First-principles data

Compound & System & Method & Remark & Result \\
\hline
pristine ($\bar{1}$11) facet of m-HfO$_{2}$ & Nb atom (in Cl4Nb; bonded to 4 Cl, and to 2 O of the surface) of reacted NbCl5 (split into Cl4Nb (on Hf and O) and Cl (on Hf)), at a coverage of 0.76/nm² & PBEsol ΔSCF on r2SCAN+rVV10 geometries & not checked against measurements; other products may be lower; less sure, as electrons probably drifted into a level that the hole pulls down; less sure for a transition metal in a compound & core-level Nb 3d5/2 binding-energy shift (relative to Nb bonded to 5 Cl in gaseous NbCl5) -1.96 eV \\
O-vacancy defect in an a-In-Y-O film composition of In:Y = 5:1 (atomic) & average over sites & HISS & a learned potential made the glass; not checked against measurements; some of its traps are shallow in r2SCAN, and may ionise in a larger cell; leaves out sites that trap nothing; at some sites another trap is over 1 eV lower & transition level below conduction band (+2/0) -0.14 eV; transition level below conduction band (+2/0, after any downhill hop at each charge) -0.24 eV; transition level below conduction band (+2/0, with both charges kept at one site) 0.22 eV \\